DFT results

With GGA-PBEsol, we obtain for tetragonal TiTaWAl (space group P4mm) a bulk elastic modulus of 177 GPa.
Calculations on tetragonal Ta4Pt5Zn (space group P4/mmm) with GGA-PBEsol yield a bulk elastic modulus of 251 GPa.
Calculations on tetragonal CdHgZn2Te4 (space group I-4) with PET-OMat-S (machine-learned potential) yield a bulk elastic modulus of 38 GPa.
Calculations on monoclinic Sn2GeSi2 (space group C2/m) with r²SCAN yield a bulk elastic modulus of 64 GPa.